We ran r2SCAN on delafossite LuAgO2 (R-3m, No. 166) and found that its energy spacing of the two uppermost valence bands is 0.59 eV.
When Cd5(AsO4)3Cl (P6_3/m, No. 176) is calculated with r2SCAN, the energy spacing of the two uppermost valence bands is 0.53 eV.
We ran r2SCAN+rVV10 on Rb2Mg3GeP4 (C222, No. 21) and found that its energy spacing of the two uppermost valence bands is 0.14 eV.
We ran r2SCAN+rVV10 on C28H28CdCl2N8 (P-1) and found that its energy spacing of the two uppermost valence bands is 0.11 eV.
When Ac2AsH3 (C2/m) is calculated with r2SCAN, the energy spacing of the two uppermost valence bands is 0.00 eV.
When high-temperature clinoenstatite (MgSiO3) is calculated with r2SCAN, the energy spacing of the two uppermost valence bands is 0.30 eV.
We ran r2SCAN+rVV10 on C7H7N5O2S (P-1) and found that its energy spacing of the two uppermost valence bands is 0.07 eV.
When RbSbB2O6 (Cc, No. 9) is calculated with r2SCAN, the energy spacing of the two uppermost valence bands is 0.22 eV.
When Rb2PbBr6 (Fm-3m, No. 225) is calculated with r2SCAN+rVV10, the energy spacing of the two uppermost valence bands is 0.00 eV.
We ran r2SCAN on ZnGaAlO4 (Imma) and found that its energy spacing of the two uppermost valence bands is 0.00 eV.
We ran r2SCAN+rVV10 on Sr3MgBr8 (C222, No. 21) and found that its energy spacing of the two uppermost valence bands is 0.03 eV.
We ran r2SCAN on Li3Sc3SiS8 (R-3m) and found that its energy spacing of the two uppermost valence bands is 0.00 eV.
When RbPm(SeO4)2 (P-3, No. 147) is calculated with r2SCAN, the energy spacing of the two uppermost valence bands is 0.00 eV.
When Na6GaAs3 (P-1, No. 2) is calculated with r2SCAN, the energy spacing of the two uppermost valence bands is 0.00 eV.
When C14H10N4 (P2_1/c, No. 14) is calculated with r2SCAN+rVV10, the energy spacing of the two uppermost valence bands is 0.00 eV.
When Sr2NdPaS6 (P2_1/c, No. 14) is calculated with r2SCAN+rVV10, the energy spacing of the two uppermost valence bands is 0.00 eV.
When Rb3NbTe2Se2 (Fmm2) is calculated with r2SCAN+rVV10, the energy spacing of the two uppermost valence bands is 0.11 eV.
We ran r2SCAN on Ba2YCu5S6 (C2/m, No. 12) and found that its energy spacing of the two uppermost valence bands is 0.06 eV.
When BaSrPI (R3m, No. 160) is calculated with r2SCAN+rVV10, the energy spacing of the two uppermost valence bands is 0.00 eV.
We ran r2SCAN+rVV10 on Na3InS3 (C2/c) and found that its energy spacing of the two uppermost valence bands is 0.00 eV.
We ran r2SCAN+rVV10 on ZnIn4P4S (R3m, No. 160) and found that its energy spacing of the two uppermost valence bands is 0.00 eV.
When NaCaHoH6 (P-6, No. 174) is calculated with r2SCAN, the energy spacing of the two uppermost valence bands is 0.13 eV.
We ran r2SCAN+rVV10 on LiNd5Se8 (I-4) and found that its energy spacing of the two uppermost valence bands is 0.00 eV.
When Tm2(CO3)3 (I213) is calculated with r2SCAN, the energy spacing of the two uppermost valence bands is 0.00 eV.
When Cu2HgO4 (I4_1/a, No. 88) is calculated with r2SCAN, the energy spacing of the two uppermost valence bands is 0.14 eV.
We ran r2SCAN on Rb2HgGeO4 (I-4, No. 82) and found that its energy spacing of the two uppermost valence bands is 0.29 eV.
We ran r2SCAN+rVV10 on MgSc2Te4 (Fd-3m, No. 227) and found that its energy spacing of the two uppermost valence bands is 0.00 eV.
We ran r2SCAN on LiSn(CO3)(PO4) (P21/m) and found that its energy spacing of the two uppermost valence bands is 0.00 eV.
When Li4Er3TmS8 (R-3m, No. 166) is calculated with r2SCAN, the energy spacing of the two uppermost valence bands is 0.03 eV.
When K2CeEr2S6 (C2/m, No. 12) is calculated with r2SCAN+rVV10, the energy spacing of the two uppermost valence bands is 0.00 eV.
When Y2Te3 (R-3m, No. 166) is calculated with r2SCAN+rVV10, the energy spacing of the two uppermost valence bands is 0.08 eV.
When LaGaSe2 (C2, No. 5) is calculated with r2SCAN+rVV10, the energy spacing of the two uppermost valence bands is 0.21 eV.